Simulation summary

| Formula | Symmetry | Case | Method | Remark | Result |
|---|---|---|---|---|---|
| Ru2Y | No. 227 | - | r2SCAN | the magnetic order is undecided | maximum atomic magnetic moment μ_max 0.20 μ_B; spontaneous magnetization 0.07 T; unsigned degree of spin polarisation at E_F 44 %; energy of the lowest non-ferromagnetic order relative to the ferromagnetic state 2 meV per magnetic atom |
| Fe6GeTe4Se4 | C222 | - | r2SCAN | - | formation energy per atom -0.2 eV atom⁻¹ |
| HgCd3Se4 | P-43m | - | r²SCAN+rVV10 | - | theoretical density 6.21 g/cm³; E_hull (compound itself excluded from the hull) 9 meV/atom; cohesion energy 2.54 eV atom⁻¹ |
| Cu2LaO4Sm | No. 166 | temperature: 300 | Boltzmann equation in r²SCAN | - | r²SCAN-calculated mean κ_ph at 300 K 8.5 W m⁻¹ K⁻¹; smallest principal value of the lattice thermal conductivity tensor at 300 K from the Boltzmann transport equation with r²SCAN 7.31 W m⁻¹ K⁻¹; κ_L,max/κ_L,min at 300 K (r2SCAN, BTE) 1.50; mean relative phonon linewidth at 300 K (BTE, r2SCAN) 3.38 %; coherence fraction κ_C/(κ_P + κ_C) at 300 K from r2SCAN BTE calculations 2.41 % |
| Bi2OSr3 | No. 63 | (130)-oriented surface | r²SCAN+rVV10 | - | workfunction 3.8 eV |
| ClK3Se2Te | No. 38 | - | a fit to the RPA's screening (on r²SCAN's bands) | - | inverse screening radius 1.16 Å⁻¹ |
| Ge2Pt2Sr | No. 14 | (101)-oriented surface | r2SCAN | - | E_surf 1.0 J m⁻² |
| Cd2CsMgRbTe4 | No. 46 | (100)-oriented surface | r²SCAN+rVV10 | - | E_surf 0.3 J m⁻² |
| W2Si3O12 | Cccm | - | PBEsol | - | average volume per atom 13 Å³ per atom |
| Sc17CO6N10 | C2/m | - | r²SCAN, for the best-conducting or the mean polarisation | - | E_pl of the lowest plasmon mode (best-conducting or average polarization) 1.90 eV |
| Nb3Sn2Ta3 | No. 155 | spin-orbit: if heavy | Eliashberg theory (on r²SCAN's linear response, with PBEsol's spin-orbit correction) | - | clean-limit coherence length (r2SCAN, with any SOC correction) 3 nm; r2SCAN Fermi-surface spread of the superconducting gap Δ_k, including any spin-orbit correction 24 %; product λ⟨ω²⟩ of EPC constant and mean square phonon frequency in r2SCAN, with any SOC correction 447 meV² |
| NdScTe6 | No. 59 | - | r²SCAN+rVV10 | - | shear elastic modulus 23 GPa; Young modulus 59 GPa |
| NRhRuY4Zr | No. 5 | (30-1)-oriented surface | r2SCAN | - | E_surf 1.4 J m⁻² |
| Ac2InMg | No. 225 | spin-orbit: if heavy | the Boltzmann equation for a metal (on r²SCAN's electron-phonon coupling, with PBEsol's spin-orbit correction) | - | r2SCAN electron-phonon resistivity at 300 K, SOC-corrected where applicable 93.09 uOhm cm; r2SCAN electron-phonon resistivity at 300 K in the lowest-resistivity direction, including any SOC correction 93.09 uOhm cm; ρ_max/ρ_min over directions (r2SCAN, SOC-corrected where applicable) 1.00; r2SCAN electron mean free path at 300 K, including any spin-orbit correction 5.4 nm; Drude relaxation time at 300 K (r2SCAN, with any spin-orbit correction) 7.9 fs; ρ(300 K) for 8 nm × 8 nm wire (r2SCAN, SOC-corrected where applicable) 137.9 uOhm cm |
| NiPtO4 | P2/m | no spin | r²SCAN+U | - | average volume per atom 10 Å³ per atom |
| Cu4SnZn3 | No. 229 | (411)-oriented surface | r2SCAN | - | E_surf 0.9 J m⁻² |
| B3Re2 | No. 166 | - | r²SCAN+rVV10 | - | average volume per atom 10 Å³ per atom |
| Fe3Pd2 | P4/mmm | - | r2SCAN | the magnetic order is undecided | maximum atomic magnetic moment μ_max 3.43 μ_B; spontaneous magnetization 1.64 T; unsigned degree of spin polarisation at E_F 61 %; energy of the lowest non-ferromagnetic order relative to the ferromagnetic state 4 meV per magnetic atom |
| TaW2GeSi5 | C2 | (201) surface | r2SCAN | - | E_surf 1.8 J m⁻² |
| NiO21Pb6SbSi6Tl | No. 148 | - | HSE06 | - | theoretical direct band gap 3.63 eV |
| Al8As9Si15 | No. 115 | - | r²SCAN, at 300 K with vibrations | - | vibrationally corrected r²SCAN volume at 300 K 21.64 Å³ per atom |
| B3C5Li4 | No. 25 | - | r2SCAN | - | ρ_ph(300 K) along the best-conducting direction (r2SCAN) 5.14 uOhm cm; ρ_max/ρ_min over crystal directions in r2SCAN 14.15; ρ_ph(77 K) from Ziman's formula with r2SCAN 0.20 uOhm cm; phonon-limited temperature coefficient of resistivity α (r2SCAN, 300 K) 0.697 % per K; electron transport lifetime τ_tr at 300 K (Drude model, r2SCAN) 39.8 fs; unscreened plasma frequency ω_p from the r²SCAN functional 3.54 eV |
| Fe4WO9 | P-1 | - | r²SCAN+U | - | formation energy per atom -1.8 eV atom⁻¹ |
| AlBiMgTe2Zn | No. 156 | (11-20)-oriented surface | r²SCAN+rVV10 | - | ionization potential (IP) 5.1 eV |